Calculated properties

## α-cristobalite SiO2(101) surface with 4.9 F atoms per nm², surface Si atom (bonded to 3 O and F, and to O of the adsorbate; 1.3 Å below the adsorbate-free surface's top heavy atom) beside intact adsorbed AlMe2(OiPr), adsorbed at a surface density of 0.61 × 10¹⁴ per cm²
r2SCAN on r2SCAN+rVV10 geometries results
Bader charge of Si (ground state): 3.25 e
Bader charge of Si (with the core hole, counting its charge): 3.46 e

## hydrogenated amorphous silicon, with 10% H (modelled as H12Si108), reaction Si-H + CH3OH → Si-OCH3 + H2 of one molecule with one Si-H bond, at one 1.5 Å bond picked as typical, with the attacked Si bonded to H at 1.50, Si at 2.33, Si at 2.35 and Si at 2.48 Å, and the leaving H to 1 Si
r2SCAN+rVV10 results
remark: barely checked against measurements; a learned potential made the glass; other bonds change too; some cells of the glass have a lower form; probably about 0.2 eV too low, to judge by coupled cluster on molecules; the highest of 2 saddles
transition-state energy (relative to the free gas and the empty glass): 2.16 eV